First-principles data

SnW2MoS8 [Pmm2], In_W defect (site 1 of 2), 1/4 substitution by PET-OMAD-S (machine-learned potential) (remark: doubtful: it includes the strain energy of another functional's geometry) => substitutional energy 3.54 eV
BiGaO3 [Pnma], (100) face, thickness t = 8.4 Å by DFT-LDA => calculated bandgap 2.21 eV
2H-BaNiO3 [P63/mmc] by PBEsol+DMFT => long-time d-shell moment in the paramagnet (maximum over sites) 0.052 μB, maximum instantaneous local moment of a d shell 1.183 μB
TiNbVSn [F-43m], (110) face, thickness t = 4.5 Å by PBEsol+DMFT => long-time d-shell moment in the paramagnet (maximum over sites) 0.663 μB, maximum instantaneous local moment of a d shell 2.087 μB, mass enhancement m*/m 1.403
Ni3C [P6322], (11-20) surface, 11.3 Å film by PET-OMat-S (machine-learned potential) => surface formation energy 2.26 J m-2
In2AlPAs2 [I-4m2], (100) face, thickness t = 8.3 Å by hybrid DFT (HSE06) => IP 5.56 eV
orthorhombic platinum silicide [Pnma], Cu_Pt defect, Cu doping level: 25% by SCAN => DOS near E_F (about ±0.4 eV) 0.263 states/eV per atom
ZnAl2Te4 [P-42m], Ni substituting for Al, 1 in 8 by DFT (r2SCAN) => unit-cell parameter a 5.934 Å, lattice parameter c 6.066 Å, mean distance between the dopant and its 4 nearest neighbours 2.534 Å, relative change in volume per atom -0.927 %
cadmoselite (cadmium selenide), Cr_Cd defect, 1/18 substitution by DFT (PBEsol) => substitutional energy 1.59 eV
Mn5B3 [Fmmm], C_B defect (10-fold site), 1/12 substitution by DFT (r2SCAN) => DOS near E_F (about ±0.4 eV) 0.471 states/eV per atom, DOS spin polarization near E_F 47.00 %, cell spin magnetic moment 33.05 μB, largest single-site spin moment (m_max) 2.053 μB
HfSbTe [Immm] by WC+SOC => calculated bandgap 0.00 eV
Ag2HfCl6, Zn_Ag defect in a sheet, 1/8 substitution by DFT (PBEsol) => WF 4.27 eV
magnesium silicide [P4/nmm] by vdW-DF (remark: doubtful) => DOS near E_F (about ±0.4 eV) 0.250 states/eV per atom
Sr2CaP4 [Fdd2], (010) face, thickness t = 4.3 Å by DFT (r2SCAN) => calculated bandgap 1.63 eV
TaMn4Rh [F-43m], Ti substituting for Mn, 1 in 16 by MS2 (remark: doubtful: it includes the strain energy of another functional's geometry) => substitutional energy -0.16 eV
W2Mo4C5Si [P3m1], neutral Si_Mo defect (site 2 of 4), 48-atom supercell, elemental reference states by MACE-MPA-0 (machine-learned potential) => formation energy 2.66 eV
TaPt2, (001) slab, ca. 10 Å thick, outermost platinum exchanged for silver by DFT (PBEsol) => calculated bandgap 0.00 eV
YVGe [P4/nmm], (100) face, thickness t = 9.6 Å by DFT (PBEsol) => magnetization M 0.00 μB/atom
MgLa3Zn4 [R-3m], (10-10) face, thickness t = 4.4 Å by DFT (r2SCAN) (remark: doubtful) => DOS near E_F (about ±0.2 eV) 1.065 states/eV per atom
ordered In0.5Ga0.5P0.75As0.25 [Cm], Pb_In defect (next to 4 P), 1/8 substitution by EV93 (remark: doubtful: the moment doesn't fit the electron count, so bands are partly filled on this k-mesh) => cell spin magnetic moment 0.650 μB, largest single-site spin moment (m_max) 0.085 μB
EuAu5 [P6/mmm], Lu_Eu defect, 1/6 substitution by DFT (PBEsol) => DOS near E_F (about ±0.4 eV) 1.362 states/eV per atom, DOS spin polarization near E_F 74.45 %, cell spin magnetic moment 35.05 μB, largest single-site spin moment (m_max) 6.818 μB
SrCaO2 [P4/mmm], P substituting for O (next to 2 Ca and 4 Sr), 1 in 16 by r²SCAN+D3(BJ)-ATM => cell spin magnetic moment 1 μB, largest single-site spin moment (m_max) 0.559 μB
double perovskite Sc2MnNiO6, (010) face, thickness t = 10.7 Å by DFT (r2SCAN) (remark: not the ground state) => surface formation energy 1.71 J m-2
Ta6Zn7 [R-3m], (10-11) face, thickness t = 4.3 Å by DFT (r2SCAN) => WF 4.16 eV